Simulation summary

HSE gives an N dangling bond backed by three Ga, with the N replaced by S, near the Al<sub>2</sub>SiO<sub>5</sub>/GaN(0001) interface (1.2 Å deep in GaN, interface 2, N-face (000-1) GaN/Al<sub>2</sub>SiO<sub>5</sub>) (remark: one site in one model) a length of the S atom's shortest bond, to Ga (charge state 0) of 2.247 Å and an intrinsic atomic orbital (IAO) charge of the S atom (charge state 0) of -0.18 e.